According to DFT-PBE, ScGaSi2O7 [C2, no. 5] has a hole mass (harmonic mean over directions) of 2.236 m_e, a shear modulus (Hill average) of 68.67 GPa, a Young's modulus (Hill average) of 180.3 GPa, a Poisson's ratio (Hill average) of 0.313 and a longitudinal speed of sound in a polycrystal of 8.123 km/s.
At the PBE+D3(BJ) level, ordered In0.25Al0.75N [P3m1, no. 156] (under 10 GPa) shows a hole mass (harmonic mean over directions) of 0.755 m_e.
According to DFT-r2SCAN, MgLaLuO4 [I4mm] (at 6 GPa) (remark: doubtful) has a hole mass (harmonic mean over directions) of 2.252 m_e.
At the MS2 level, a free-standing 2D crystal of ZrPtS2Se2 (uniaxial ε = +3% along the shortest lattice translation) shows a hole mass (harmonic mean over directions) of 0.560 m_e, an energy relative to the unstrained cell of 7.655 meV/atom and a uniaxial stress, positive in tension of 2.317 N/m.
According to DFT-PBE, Cd4ZnTe5 [Imm2] (-3% biaxial strain in the (001) plane) has a hole mass (harmonic mean over directions) of 0.143 m_e, an energy relative to the unstrained cell of 8.574 meV/atom and a mean in-plane stress, positive in tension of -1.349 GPa.
At the DFT-PBE level, AlInGa2O6 [R3] shows a hole mass (harmonic mean over directions) of 1.706 m_e.
According to DFT-r2SCAN, La2BiAl3O9 [P-3m1, no. 164] (remark: doubtful) has a hole mass (harmonic mean over directions) of 1.341 m_e.
According to DFT-PBEsol, K2SbNbO6 [Pmm2] (-3% biaxial strain in the (100) plane, other dimensions held) (remark: doubtful) has a hole mass (harmonic mean over directions) of 1.121 m_e and an energy relative to the unstrained cell of 32.41 meV/atom.
At the DFT-PBE level, ordered AlP0.5As0.5 [Cm, no. 8] (in the unit cell of Ga2PAs) shows a hole mass (harmonic mean over directions) of 0.289 m_e.
At the DFT-PBEsol level, In4GaAl2P7 [R3m] (-2% uniaxial strain along [0001]) shows a hole mass (harmonic mean over directions) of 0.222 m_e, an energy relative to the unstrained cell of 3.646 meV/atom and a uniaxial stress, positive in tension of -2.477 GPa.
At the DFT-PBE level, Hf2PtNiSn2 [R3m, no. 160] shows a hole mass (harmonic mean over directions) of 0.525 m_e.
At the rev-vdW-DF2 level, ordered HfS0.25Se1.75 [Cm, no. 8] (+2.4% biaxial strain parallel to (100)) shows a hole mass (harmonic mean over directions) of 0.444 m_e.
As measured, GaP (F-43m) has a hole mass of 0.6 m_e (cubic). At the SCAN level, zinc-blende gallium phosphide [F-43m, no. 216] shows a hole mass (harmonic mean over directions) of 0.217 m_e.
According to DFT-PBEsol, ScInO3 [R32, no. 155] (remark: doubtful) has a hole mass (harmonic mean over directions) of 1.367 m_e.
At the DFT-PBEsol level, AgZn2InS4 [I-42m, no. 121] shows a hole mass (harmonic mean over directions) of 0.312 m_e.
According to DFT-PBE, Sc3InN4 [R-3m] (+2.4% uniaxial strain along [1-100]) has a hole mass (harmonic mean over directions) of 0.404 m_e, an energy relative to the unstrained cell of 6.645 meV/atom and a uniaxial stress, positive in tension of 7.496 GPa.
According to DFT-r2SCAN, HfSnO4 [P-4m2, no. 115] has a hole mass (harmonic mean over directions) of 1.691 m_e.
According to DFT-PBE, LiScN2O7 [C2] (remark: doubtful) has a hole mass (harmonic mean over directions) of 2.788 m_e.
According to DFT-r2SCAN, MgInAlO4 [Imma] has a hole mass (harmonic mean over directions) of 1.424 m_e.
At the GLLB-SC level, ordered W0.5Mo0.5Se2 [P-6m2, no. 187] (biaxially strained by +2% in the (0001) plane, cell otherwise fixed) shows a hole mass (harmonic mean over directions) of 0.882 m_e.
According to DFT-PBEsol, Ag3Cu5O4 [Cm, no. 8] (-1.5% biaxial strain parallel to (001)) (remark: doubtful: the gap is so narrow that the bands may be inverted) has a hole mass (harmonic mean over directions) of 0.522 m_e.
At the DFT-r2SCAN level, ordered Sc0.5Ga0.5N [P3m1, no. 156] shows a hole mass (harmonic mean over directions) of 0.728 m_e.
According to AM05, K3Mo2O7Cl [P63/mmc, no. 194] has a hole mass (harmonic mean over directions) of 8.890 m_e.
At the DFT (LDA) level, ordered Mg0.125Hg0.125Zn0.75S [P3m1, no. 156] shows a hole mass (harmonic mean over directions) of 0.494 m_e.
According to vdW-DF-cx, Zn6SeTe5 [P3m1] (+2% uniaxial strain along [1-100], other dimensions held) has a hole mass (harmonic mean over directions) of 0.239 m_e, an energy relative to the unstrained cell of 2.912 meV/atom and a uniaxial stress, positive in tension of 1.648 GPa.
According to DFT-PBE, Li2ScInI6 [Fm-3m, no. 225] has a hole mass (harmonic mean over directions) of 0.515 m_e.
According to DFT-r2SCAN, Mg2ScGa3O8 [Cm, no. 8] (+1.5% biaxial strain parallel to (001)) (remark: doubtful) has a hole mass (harmonic mean over directions) of 1.183 m_e.
At the DFT-PBEsol level, CuAlTi2O6 [R3, no. 146] (remark: doubtful) shows a hole mass (harmonic mean over directions) of 4.139 m_e.
At the DFT-PBE level, TaNb2PO10 [P4mm, no. 99] (in the unit cell of TaNb2VO10) (remark: doubtful: the gap is so narrow that the bands may be inverted) shows a hole mass (harmonic mean over directions) of 1.565 m_e.
According to DFT-PBE, RbGaF4 [I-4m2, no. 119] has a hole mass (harmonic mean over directions) of 4.919 m_e, a shear modulus (Hill average) of 6.27 GPa, a Young's modulus (Hill average) of 16.52 GPa, an elastic constant C11 of 29.29 GPa and an elastic constant C12 of 14.23 GPa.
According to DFT-r2SCAN, Ge5Si [Imm2, no. 44] (biaxially strained by +1.5% in the (001) plane, cell otherwise fixed) has a hole mass (harmonic mean over directions) of 0.071 m_e, an energy relative to the unstrained cell of 5.440 meV/atom and a mean in-plane stress, positive in tension of 2.516 GPa.
At the DFT-PBEsol level, ordered Ga0.5Al0.5N [P3m1, no. 156] (biaxially strained by +4.5% in the (0001) plane, cell otherwise fixed) shows a hole mass (harmonic mean over directions) of 0.533 m_e and a mean in-plane stress, positive in tension of 18.17 GPa.